Calculated properties

compound, space group, system, expt., functional, remark, result
Zr35Ca, #187, -, -, r2SCAN, -, formation energy from the elements 0.04 eV/atom
Al12Ru4Zr3, #194, -, -, r2SCAN, -, mass density 5.56 g/cm³; energy above the lowest-energy combination of other phases 1 meV/atom; crystal binding energy relative to isolated atoms 5.20 eV/atom; electronic density of states at the Fermi level N(E_F) 0.26 per eV per atom
Nb14CrO15, #47, -, -, r2SCAN, -, mean atomic volume 12.4 Å^3/atom
Cs2GeCl4, #12, -, -, r²SCAN+rVV10, -, modulus of rigidity (G) 6 GPa; tensile modulus 15 GPa
CsBI4, #216, -, -, r²SCAN+rVV10, -, incompressibility 9 GPa
Pa2BaO6, #62, -, -, r2SCAN, -, mean atomic volume 17.4 Å^3/atom
MgSi10B2O24, #8, -, -, r2SCAN, -, mass density 1.72 g/cm³; energy above the lowest-energy combination of other phases 83 meV/atom; crystal binding energy relative to isolated atoms 6.37 eV/atom
Ti2CSb2, #164, -, -, r2SCAN, -, mass density 6.12 g/cm³; energy above the lowest-energy combination of other phases 21 meV/atom; crystal binding energy relative to isolated atoms 5.02 eV/atom; electronic density of states at the Fermi level N(E_F) 0.40 per eV per atom
TiGaKO4(301) surface, #82, -, -, r2SCAN, -, surface energy γ 0.84 J m-2
ordered PbZr0.75Ti0.25O3(010) surface, #6, -, -, r2SCAN, -, surface energy γ 1.24 J m-2
TiPb2O4, #135, -, -, HSE06, -, calculated bandgap energy 2.64 eV
ordered AcGa0.5Al0.5O3, #123, -, -, r2SCAN, -, mass density 9.03 g/cm³; energy above the lowest-energy combination of other phases 2 meV/atom; crystal binding energy relative to isolated atoms 6.33 eV/atom
wurtzite-derived Mg2SbN3(100) surface, -, -, -, r2SCAN, -, surface energy γ 1.41 J m-2
InBe2Si2N5(123) surface, #5, -, -, r2SCAN, may be polar, surface energy γ 2.29 J m-2
Be3TeSe2, Cmc21, carriers: holes, -, "HSE06 without spin-orbit coupling, averaged at 300 K, over all directions", -, HSE06 mean hole effective mass without spin-orbit coupling 0.69 m_e
LiBaN, P42/mmc, -, -, r2SCAN, -, mass density 4.25 g/cm³; crystal binding energy relative to isolated atoms 3.29 eV/atom
Mo15CdMg8O32, #8, carriers: electrons, -, "HSE06 with spin-orbit coupling where it matters, at 300 K", without spin-orbit coupling, electron density-of-states effective mass (HSE06) 5.58 m_e
Ti2TlCsO5, #14, substitutional aluminum impurity at the titanium site, -, "the study of a defect (r²SCAN, against HSE06's band edges)", -, "defect formation energy for a midgap Fermi level, minimized over the allowed atomic chemical potentials 0.83 eV"
strontium lanthanum gallate (SrLaGaO4), #63, -, -, r2SCAN, -, incompressibility 151 GPa
Ca2PbF6, P-6, -, -, HSE06, -, calculated E_g^dir 5.14 eV
lanthanum borate (LaBO3), #15, -, -, HSEsol, -, magnetic moment 0.00 Bohr magnetons per atom
Al8Fe5, #87, -, -, r2SCAN, -, incompressibility 124 GPa
Ca4Ba3H12Cl2(21-30) surface, #174, -, -, r2SCAN, -, surface energy γ 0.49 J m-2
SnHf3O8(010) surface, #47, a different cut, -, r2SCAN, -, surface energy γ 1.35 J m-2
double perovskite OsScBa2O6, -, -, -, r2SCAN, -, formation energy from the elements -2.79 eV/atom
AuLi5O4, #12, -, -, r2SCAN, -, magnetic moment 0.00 Bohr magnetons per atom
Mo2Ra3O9(01-12) surface, #167, against: GaAs, -, r²SCAN+U, -, ionisation potential from a semi-local functional 5.93 eV; semi-local DFT electron affinity (EA) 2.77 eV
In2Au11Ag7, #164, -, -, r2SCAN, -, modulus of rigidity (G) 24 GPa; tensile modulus 67 GPa
Ca2SrN2(100) surface, #12, -, -, r2SCAN, -, ionization potential 1.93 eV
PdMgTeO6, #150, -, -, r2SCAN, -, mean atomic volume 10.7 Å^3/atom
ReTa6La4Rb4SbO28(001) surface, #1, -, -, r2SCAN, -, surface energy γ 0.27 J m-2
monoclinic gallium telluride, #12, -, "band gap = 1.66 eV (layered, 300 K)", an optimally tuned hybrid with spin-orbit coupling, -, calculated bandgap energy 1.61 eV